HSE06 hybrid DFT predicts that a neutral F interstitial in MnIn2SnO6 [R-3] (30-atom cell, from the pure elements) (remark: not the ground state; doubtful: it includes the strain energy of another functional's geometry) has a formation energy of -2.2 eV.
r2SCAN+D3(BJ) predicts that a neutral aluminum vacancy (V_Al) (next to 4 S) in orthorhombic AlPS₂Se₂ [P222] (pure-element reservoirs, 24-atom supercell) has a formation energy of 5.3 eV.
HSE06 hybrid DFT predicts that a neutral As vacancy (next to 2 Cd and 2 Zn) in CsCdZn3As3 [Pmm2] (32-atom cell, from the pure elements) has a formation energy of 1.8 eV.
DFT (PBEsol) predicts that a neutral Sn vacancy in ZrSn2O6 [P-31m] (27-atom cell, from the pure elements) has a formation energy of 11.0 eV.
DFT (PBEsol) gives a neutral Ti vacancy in TiMo2Pt [P42/mmc] (32-atom cell, from the pure elements) a formation energy of 2.5 eV.
WC gives neutral sulfur on the titanium site (S_Ti) in a sheet of titanium trisulfide (TiS₃) (32-atom supercell, Ti-rich conditions) (remark: doubtful: it includes the strain energy of another functional's geometry) a formation energy of 7.7 eV.
r2SCAN+SOC gives a neutral carbon interstitial defect (Cᵢ) in tetragonal SnAlGa₅ [P4/mmm] (pure-element reservoirs, 28-atom supercell) (remark: doubtful) a formation energy of 4.9 eV.
rVV10 gives the neutral molybdenum self-interstitial (Moᵢ) in monoclinic ordered W₀.₅Mo₀.₅S₁.₅Se₀.₅ [Cm] (pure-element reservoirs, 36-atom supercell) a formation energy of 3.9 eV.
r2SCAN+rVV10 predicts that the neutral chlorine self-interstitial (Clᵢ) in tetragonal MnCs₃Cl₅ [I4/mcm] (pure-element reservoirs, 36-atom supercell) (remark: doubtful: it includes the strain energy of another functional's geometry) has a formation energy of -0.4 eV.
SevenNet-l3i5 (machine-learned potential) gives a neutral Pt-on-Pd antisite (site 1 of 2) in CrPtPd6 [P4/mmm] (32-atom cell, from the pure elements) a formation energy of -0.2 eV.
MACE-MPA-0 (machine-learned potential) predicts that the neutral tungsten self-interstitial (Wᵢ) in monoclinic ordered W₀.₇₅Mo₀.₂₅S₁.₇₅Se₀.₂₅ [Pm] (pure-element reservoirs, 24-atom supercell) (remark: doubtful: it includes the strain energy of another functional's geometry) has a formation energy of 2.8 eV.
N12 predicts that a neutral F vacancy in Rb2TcF6 [P-3m1] (27-atom cell, from the pure elements) (remark: doubtful: it includes the strain energy of another functional's geometry) has a formation energy of 4.5 eV.
r2SCAN meta-GGA gives a neutral gallium vacancy (V_Ga) (next to 1 Ga and 3 S) in a sheet of ordered GaTe₀.₅S₀.₅ (pure-element reservoirs, 48-atom supercell) (remark: doubtful) a formation energy of 2.8 eV.
optB88-vdW gives neutral magnesium on the zirconium site (Mg_Zr) in cubic Cu₄ZrMg [F4̄3m] (pure-element reservoirs, 24-atom supercell) (remark: doubtful: it includes the strain energy of another functional's geometry) a formation energy of -0.1 eV.
BEEF-vdW gives neutral boron on the chlorine site (B_Cl) (4-fold site) in monoclinic Sc₄BBrCl₄ [C2/m] (pure-element reservoirs, 30-atom supercell) (remark: doubtful: it includes the strain energy of another functional's geometry) a formation energy of 5.0 eV.
r2SCAN+rVV10+SOC predicts that neutral tantalum on the niobium site (Ta_Nb) (site 1 of 2) in monoclinic MoNb₂TaS₈ [Cm] (pure-element reservoirs, 24-atom supercell) (remark: doubtful: it includes the strain energy of another functional's geometry) has a formation energy of 0.0 eV.
PET-OMat-S+D3(BJ) (machine-learned potential) predicts that neutral zinc on the magnesium site (Zn_Mg) in orthorhombic ZnMgSiO₄ [Pmc2₁] (pure-element reservoirs, 28-atom supercell) has a formation energy of 3.0 eV.
r2SCAN+rVV10+SOC gives neutral selenium on the sulfur site (Se_S) (next to 3 Ta) in trigonal TaHf₂S₂Se₄ [P3m1] (pure-element reservoirs, 36-atom supercell) (remark: doubtful: it includes the strain energy of another functional's geometry) a formation energy of 0.4 eV.
DFT-LDA gives a neutral Au-on-Ni antisite in Mg4NiAu2 [R-3m] (28-atom cell, from the pure elements) (remark: doubtful: it includes the strain energy of another functional's geometry) a formation energy of -1.1 eV.
BLYP gives a neutral copper vacancy (V_Cu) (14-fold site) in orthorhombic Al₆Cu₂Ni₃Co [Amm2] (pure-element reservoirs, 24-atom supercell) (remark: doubtful: it includes the strain energy of another functional's geometry) a formation energy of -0.4 eV.
r2SCAN+D3(BJ)+SOC predicts that neutral tellurium on the sulfur site (Te_S) (site 3 of 7) in trigonal ordered TaWS₃.₅Te₀.₅ [P3m1] (pure-element reservoirs, 36-atom supercell) has a formation energy of 1.3 eV.
HSE06 hybrid DFT gives a neutral Ti vacancy (next to 6 Ga, 2 Ti and 4 Zn) in Ti5Zn2Ga5 [C2/m] (36-atom cell, from the pure elements) (remark: doubtful: it includes the strain energy of another functional's geometry) a formation energy of 2.2 eV.
r2SCAN meta-GGA gives a neutral radium vacancy (V_Ra) in tetragonal RaLi₂GeSe₄ [I4̄2m] (pure-element reservoirs, 32-atom supercell) a formation energy of 7.5 eV.
LAK predicts that a neutral Sn-on-Se antisite (site 2 of 2) in a sheet of Sn3S2Se4 (27-atom cell, from the pure elements) (remark: doubtful: it includes the strain energy of another functional's geometry) has a formation energy of 1.5 eV.